| formula | space group | method | result |
|---|---|---|---|
| europium(II) iodide | Pnma, No. 62 | r2SCAN+rVV10 | absolute local spin moment on Eu including SOC 6.91 μB; spin contribution to the total magnetic moment with SOC 6.98 μB per formula unit |
| GeV4Te8 | F-43m, No. 216 | r2SCAN+rVV10 | absolute local spin moment on V including SOC 1.98 μB; absolute local spin moment on Te including SOC 0.13 μB; spin contribution to the total magnetic moment with SOC 7.61 μB per formula unit |
| FeSnRuO6 | P4_2nm, No. 102 | r2SCAN+U | absolute local spin moment on Fe including SOC 3.97 μB; absolute local spin moment on Ru including SOC 1.53 μB; spin contribution to the total magnetic moment with SOC 2.01 μB per formula unit |
| Ac2BiIrO8 | P-1, No. 2 | r²SCAN | absolute local spin moment on Ir including SOC 0.76 μB |